isolated Mo adatom on free-standing 1H-phase monolayer MoS₂ with one S vacancy in the top surface, strained biaxially by +4% (tensile), saddle-point geometry for through-sheet diffusion by r2SCAN+rVV10 (remark: the top is a crossing of two electronic states; a lower path may be missing) -> energy cost of deforming the sheet 3.73 eV
Zr(NMe2)4 adsorbed on bare W(110), adsorbed without dissociation, 0.88/nm² by r2SCAN+rVV10 (remark: at best metastable, as a reacted form is lower in r2SCAN+rVV10) -> closest bonding distance of adsorbate N to surface W 2.27 Å, largest Zr-N bond length change upon adsorption 0.155 Å, largest C-H bond length change upon adsorption 0.029 Å, largest C-N bond length change upon adsorption 0.028 Å
unimolecular decomposition SiO₂⁻ → O + SiO⁻ in vacuum by ωB97M-V//ωB97X-D3(BJ) (remark: not checked against measurements) -> energy change on dissociation at 0 K 6.25 eV
reaction Ru(cymene)(chd)* → Ru(cyclo[C(C(CH3)2)CHCHC(CH3)CHCH])(chd)* + H* on Ru(0001) precovered with 0.6 cymene per nm², 1.59 nm² cell, chd: 1,3-cyclohexadiene, cymene: p-cymene by harmonic transition-state theory on r2SCAN+rVV10//rev-vdW-DF2 (remark: the same calculation in rev-vdW-DF2 missed its lab check on clean surfaces' barriers; may be too fast, as any rise to the separated fragments isn't counted) -> log10 kf(200 °C) in s⁻¹ 11.3, log10 kf(300 °C) in s⁻¹ 11.6, log10 kf(400 °C) in s⁻¹ 11.9